Computed values

aqueous [MoCl3(H2O)3] (octahedral, quartet) was studied in ωB97M-V/SMD//B3LYP-D4 with no outer waters, where its bond order between molybdenum and chlorine from Wiberg analysis equals 0.63, its lowest Mo–OH2 Wiberg bond index equals 0.28 and its highest Wiberg bond index (WBI) between Mo and a coordinated water molecule equals 0.29.
[MoO$_{2}$Cl(OH)(H$_{2}$O)$_{2}$]⁰(aq) (distorted octahedral singlet complex) was studied in ωB97M-V/SMD//B3LYP-D4 with no outer waters, where its bond order between molybdenum and chlorine from Wiberg analysis equals 0.58, its lowest Mo–oxo Wiberg bond index equals 1.76, its largest Wiberg index of the Mo–oxido bonds equals 1.79, its Wiberg index for the molybdenum–hydroxide bond equals 0.78, its lowest Mo–OH2 Wiberg bond index equals 0.17 and its highest Wiberg bond index (WBI) between Mo and a coordinated water molecule equals 0.19.